First-principles data

Q: What does rSCAN give for AlPtNiZn (I-4m2)?
A: The electronic DOS in a window of about ±0.2 eV centered on the Fermi energy is 0.308 states/eV per atom and the mean magnitude of the group velocity on the Fermi surface is 7.770 10⁵ m/s.

Task: estimate the vdW-DF-C09 result for tetragonal Pd3 Rh1 Zn4 (P4/mmm, No. 123).
Answer: V/N 13.5 Å^3/atom

Task: estimate the rVV10+U result for defect chalcopyrite manganese thiogallate.
Answer: net magnetization 0.71 μ_B/atom

Q: What does DFT (r2SCAN) give for Co2CuAl3 (C2/m)?
A: The electronic DOS in a window of about ±0.4 eV centered on the Fermi energy is 0.321 states/eV per atom, the spin polarization ratio near the Fermi energy is -5.90 % and the largest on-site spin moment is 1.025 μB.